{"compound": "InTa3B8", "space_group": "P6/mmm", "method": "r2SCAN+SOC", "cell volume per atom [Å³/atom]": 10.6}
{"compound": "tetragonal Pb4S2SeTe", "space_group": "#119", "system": "at a pressure of 1.5 GPa", "method": "HISS", "cell volume per atom [Å³/atom]": 28.4}
{"compound": "hexagonal B2BaRh3", "space_group": "#191", "system": "-1% equibiaxial strain in (0001)", "method": "DFT-r2SCAN", "cell volume per atom [Å³/atom]": 13.9}
{"compound": "Zr4Si3Ge", "space_group": "Pm", "method": "PET-MAD-S 1.6 (machine-learned potential)", "cell volume per atom [Å³/atom]": 18.0}
{"compound": "orthorhombic AsGa2O8Ta", "space_group": "#65", "method": "DFT-HSE06", "cell volume per atom [Å³/atom]": 10.2}
{"compound": "trigonal MgO3Zn2", "space_group": "#156", "system": "+1% equibiaxial strain in (0001)", "method": "DFT (LDA)", "cell volume per atom [Å³/atom]": 11.4}
{"compound": "trigonal AlB5N6", "space_group": "#156", "system": "+1.5% equibiaxial strain in (0001)", "method": "GFN1-xTB (tight binding)", "cell volume per atom [Å³/atom]": 6.9}
{"compound": "trigonal CGe2PbSi2", "space_group": "#156", "method": "DFT-HSE06", "cell volume per atom [Å³/atom]": 20.3}
{"compound": "rhombohedral Ga2Hg2O5", "space_group": "#160", "method": "DFT-HSE06", "cell volume per atom [Å³/atom]": 12.8}
{"compound": "trigonal AlGa4Sb6Sc", "space_group": "#156", "method": "DFT-r2SCAN", "cell volume per atom [Å³/atom]": 30.1}
{"compound": "MnCo2FeN", "space_group": "P4/mmm", "method": "PET-OMat-S (machine-learned potential)", "cell volume per atom [Å³/atom]": 10.5}
{"compound": "RbCdYCl6", "space_group": "P312", "method": "r2SCAN-L", "cell volume per atom [Å³/atom]": 31.7}